Computed values

gallium arsenate in I4_1/amd / DFT-PBEsol / harmonic mean of the directional hole effective masses: 2.150 m_e
ordered K0.5Li0.5BeP in P-3m1 / MS0 / harmonic mean of the directional hole effective masses: 0.476 m_e
LuScV2O8 in I-4 / DFT-HSE06 (remark: doubtful) / harmonic mean of the directional hole effective masses: 2.013 m_e
ordered Ba1.5Sr0.5GeS4 in Pm / r2SCAN+D3(BJ)-ATM / harmonic mean of the directional hole effective masses: 0.704 m_e
TiSi5C6 in P3m1 / r2SCAN+SOC / harmonic mean of the directional hole effective masses: 0.751 m_e
Pt2Cl5F3 in Cm / DFT-PBEsol (remark: doubtful) / harmonic mean of the directional hole effective masses: 2.224 m_e
CaZrGe2O7 in C2 / N12 (remark: doubtful) / harmonic mean of the directional hole effective masses: 2.336 m_e
scandium aluminate in R3c / DFT (LDA) / harmonic mean of the directional hole effective masses: 1.110 m_e
ordered In0.5Al0.5P0.75Sb0.25 in Pmm2 / rev-vdW-DF2 (remark: doubtful) / harmonic mean of the directional hole effective masses: 0.315 m_e
K2TaBiO6 in Fm-3m / DFT-PBEsol (remark: doubtful) / harmonic mean of the directional hole effective masses: 1.394 m_e
Rb2HgBr3Cl in Cm / DFT-r2SCAN (remark: doubtful: two programs disagree under PBEsol) / harmonic mean of the directional hole effective masses: 1.640 m_e
HgZn2S2Se in Imm2 / SCAN+rVV10 / harmonic mean of the directional hole effective masses: 0.256 m_e
Ca4PBiBrCl in P2/m / WC / harmonic mean of the directional hole effective masses: 0.389 m_e
BeHg3S4 in P-43m / SOGGA / harmonic mean of the directional hole effective masses: 0.856 m_e / max. Γ phonon freq. (computed cell): 492.1 cm⁻¹
Sr2SbI in R-3m / WC / harmonic mean of the directional hole effective masses: 0.472 m_e
ordered AlAs0.25Sb0.75 in P3m1 / DFT (LDA) (remark: doubtful: the gap is so narrow that the bands may be inverted) / harmonic mean of the directional hole effective masses: 0.213 m_e